DFT results

Q: What does DFT-LDA give for MoSeTe (P-6m2, hexagonal)?
A: The ΔE_f is -0.5 eV/atom.

Task: estimate the MACE-MPA-0 (machine-learned potential) result for BiSbTe3 (C2/m, monoclinic) (remark: doubtful: it includes the strain energy of another functional's geometry).
Answer: ΔE_f -0.2 eV/atom

Task: estimate the rVV10 result for SnGeSb4Te8 (Cm).
Answer: ΔE_f -0.1 eV/atom

Task: estimate the r2SCAN meta-GGA result for a sheet of Pt3Se4Te2 (P3m1, trigonal) (layer number N = 1) (remark: doubtful: it includes the strain energy of another functional's geometry).
Answer: ΔE_f -0.4 eV/atom

Q: What does GGA-PBEsol give for Al4GeO8 (C2/m)?
A: The ΔE_f is -2.8 eV/atom.

Q: What does PBE+D3(BJ) give for TaSe2 (C2/m)?
A: The ΔE_f is -0.8 eV/atom.

Task: estimate the vdW-DF-cx result for Pb2HfTiO6 (Pmm2, orthorhombic) (remark: doubtful: it includes the strain energy of another functional's geometry).
Answer: ΔE_f -2.7 eV/atom

Q: What does WC give for Na2Sn5Bi (I4/mmm, tetragonal)?
A: The ΔE_f is -0.2 eV/atom.

Task: estimate the r2SCAN meta-GGA result for Mg3SSe2 (I-4m2, tetragonal) (remark: doubtful: it includes the strain energy of another functional's geometry).
Answer: ΔE_f -1.5 eV/atom

Q: What does PET-MAD-S 1.6 (machine-learned potential) give for CsScBrCl2 (P4/mmm, tetragonal)?
A: The ΔE_f is -2.1 eV/atom.

In the lab, Zr2Si (I4/mcm) shows a formation enthalpy of -210 kJ/mol (298 K).
Task: estimate the SevenNet-l3i5 (machine-learned potential) result for Zr2Si (I4/mcm).
Answer: ΔE_f -0.8 eV/atom

Task: estimate the r2SCAN meta-GGA result for HfTiV2O8 (Pm, monoclinic) (remark: doubtful: it includes the strain energy of another functional's geometry).
Answer: ΔE_f -3.0 eV/atom